[HSE06 hybrid DFT] wurtzite AlN [P6₃mc], Tc substitutional on Al (Tc_Al), charge -2, spin 2, about Cs symmetry, nucleus: Tc with 4 N at 2.13 to 2.28 Å, part of the defect and with the most spin (remark: transition-metal guests' couplings missed their lab check; the orbital term is left out, and may be large): smallest-magnitude principal component of the technetium-99 hyperfine interaction = -73.5 MHz, intermediate-magnitude principal value of the ⁹⁹Tc hyperfine tensor = -138 MHz, principal value of A(⁹⁹Tc) largest in magnitude = -169 MHz, ⁹⁹Tc isotropic HFCC from core polarisation alone = -55.6 MHz